First-principles data

1. ordered Hf0.5Zr0.5O2 (space group Pc), defect pair of a N-on-O substitution and an Al-on-Hf substitution, polar orthorhombic phase, Hf and Zr in alternate (001) planes, charge -1, spin 1/2, on the O site with 2 Hf and 1 Zr at a mean 2.11 Å, about C1 symmetry, nucleus: O with 2 Hf at 2.02 to 2.16 Å and 1 Zr at 2.16 Å, 2.69 Å from the atom with the most spin: HSE06 (remark: this charge is never the stable one) atomic p spin population ρp (PAW sphere) 0.035 electrons
2. monoclinic HfO2 (space group P21/c), Sc on Hf's site next to Sc on Hf's site, charge -1, spin 1/2, about C1 symmetry, nucleus: O with 2 Hf at 2.02 to 2.11 Å and 1 Sc at 2.06 Å, 2.77 Å from the atom with the most spin: HSE06 (remark: this charge is never the stable one) atomic p spin population ρp (PAW sphere) 0.025 electrons
3. β-N4Si3 (space group P63/m), defect pair of a P-on-Si substitution and a Ge-on-Si substitution, charge 0, spin 1/2, about C1 symmetry, nucleus: N with 2 Si at 1.66 to 1.69 Å and 1 Ge at 1.88 Å, 1.88 Å from the atom with the most spin: HSE06 (remark: this charge is never the stable one) atomic p spin population ρp (PAW sphere) 0.083 electrons
4. GaN, defect pair of a Be-on-Ga substitution and an Al-on-Ga substitution, charge 0, spin 1/2, about Cs symmetry, nucleus: N with 1 Al at 1.89 Å and 2 Ga at 1.94 Å, with the most spin: HSE06 atomic p spin population ρp (PAW sphere) 0.510 electrons
5. anatase O2Ti (space group I41/amd), defect pair of a H interstitial defect and an Al-on-Ti substitution, charge +1, spin 1/2, about Cs symmetry, nucleus: O with 1 Al at 1.92 Å and 2 Ti at 2.08 to 2.35 Å, with the most spin: HSE06 (remark: a lower, rearranged state exists) atomic p spin population ρp (PAW sphere) 0.703 electrons
6. corundum (Al2O3), defect pair of a Mg-on-Al substitution and a C-on-Al substitution, charge +3, spin 3/2, about C1 symmetry, nucleus: O with 3 Al at 1.88 to 2.02 Å, with the most spin: HSE06 (remark: the ground state is unsure) atomic p spin population ρp (PAW sphere) 0.640 electrons
7. hexagonal GeO2, defect pair of a Hf-on-Ge substitution and a Hf-on-Ge substitution, charge +1, spin 1/2, about C1 symmetry, nucleus: O with 1 Ge at 1.73 Å and 1 Hf at 1.92 Å, 2.68 Å from the atom with the most spin: HSE06 (remark: a lower, rearranged state exists) atomic p spin population ρp (PAW sphere) 0.033 electrons
8. monoclinic ZrO2 (space group P21/c), Ir on Zr's site, charge +1, spin 1, about C1 symmetry, nucleus: O with 1 Ir at 1.98 Å and 3 Zr at 2.22 to 2.39 Å, 1.98 Å from the atom with the most spin: HSE06 (remark: the ground state is unsure) atomic p spin population ρp (PAW sphere) 0.102 electrons
9. monoclinic Ga2O3, defect pair of a vacancy on the O sublattice and a Ca-on-Ga substitution, charge +2, spin 1/2, on the Ga site with 4 O at a mean 1.84 Å and the O site with 3 Ga at a mean 1.91 Å, about C1 symmetry, nucleus: O with 3 Ga at 1.85 to 1.99 Å, 2.58 Å from the atom with the most spin: HSE06 atomic p spin population ρp (PAW sphere) 0.102 electrons
10. OZn, defect pair of a Ga-on-Zn substitution and a Cu-on-Zn substitution, charge +1, spin 1/2, about C1 symmetry, nucleus: O with 1 Cu at 1.91 Å and 3 Zn at 1.98 to 1.99 Å, 1.91 Å from the atom with the most spin: HSE06 atomic p spin population ρp (PAW sphere) 0.076 electrons
11. sinoite (N2OSi2), Mn-on-Si substitution, charge 0, spin 3/2, about C1 symmetry, nucleus: N with 2 Si at 1.71 to 1.72 Å and 1 Mn at 1.82 Å, 1.82 Å from the atom with the most spin: HSE06 atomic p spin population ρp (PAW sphere) -0.020 electrons
12. HfO4Si (space group I41/amd), defect pair of an Y-on-Hf substitution and a La-on-Hf substitution, charge 0, spin 1, about C1 symmetry, nucleus: O with 1 Si at 1.66 Å and 2 Hf at 2.18 to 2.29 Å, 2.26 Å from the atom with the most spin: HSE06 (remark: the defect's images may have set the spin's place) atomic p spin population ρp (PAW sphere) 0.283 electrons
13. MgO, Pd-on-Mg substitution, charge -1, spin 1/2, about D4h symmetry, nucleus: O with 5 Mg at 1.92 to 2.08 Å and 1 Pd at 2.38 Å, 2.38 Å from the atom with the most spin, mean of 2 alike: HSE06 atomic p spin population ρp (PAW sphere) -0.004 electrons
14. cubic In2O3, Be-on-In substitution, charge +1, spin 1, on the In site with 6 O at a mean 2.19 Å, about C1 symmetry, nucleus: O with 3 In at 2.14 to 2.27 Å, with the most spin, mean of 2 alike: HSE06 (remark: a lower, rearranged state exists) atomic p spin population ρp (PAW sphere) 0.694 electrons
15. wurtzite AlN (space group P63mc), B on Al's site next to Y on Al's site, charge +1, spin 1/2, about Cs symmetry, nucleus: N with 4 Al at 1.86 to 1.89 Å, 2.92 Å from the atom with the most spin, mean of 2 alike: HSE06 atomic p spin population ρp (PAW sphere) 0.033 electrons
16. cubic O3Y2, Fe-on-Y substitution, charge +1, spin 2, on the Y site with 6 O at a mean 2.28 Å, about Ci symmetry, nucleus: O with 1 Fe at 2.24 Å and 3 Y at 2.24 to 2.29 Å, 2.24 Å from the atom with the most spin, mean of 2 alike: HSE06 atomic p spin population ρp (PAW sphere) 0.095 electrons
17. antiferrodistortive O3SrTi, Pt-on-Ti substitution, charge +1, spin 1/2, about C1 symmetry, nucleus: O with 1 Pt at 1.94 Å, 1 Ti at 2.04 Å and 3 Sr at 2.66 to 2.78 Å, 1.94 Å from the atom with the most spin: HSE06 (remark: some of the distortion may be the host's own) atomic p spin population ρp (PAW sphere) 0.095 electrons
18. alpha-quartz O2Si, defect pair of a Na interstitial defect and a Mg-on-Si substitution, charge 0, spin 1/2, about C1 symmetry, nucleus: O with 1 Si at 1.64 Å, 1 Mg at 1.97 Å and 1 Na at 2.46 Å, with the most spin: HSE06 atomic p spin population ρp (PAW sphere) 0.438 electrons
19. BN (space group F-43m), Mg on B's site next to Mg on B's site, charge 0, spin 1, about C2v symmetry, nucleus: N with 3 B at 1.50 to 1.51 Å and 1 Mg at 1.81 Å, 3.05 Å from the atom with the most spin, mean of 4 alike: HSE06 (remark: probably depends on the cell's size) atomic p spin population ρp (PAW sphere) 0.063 electrons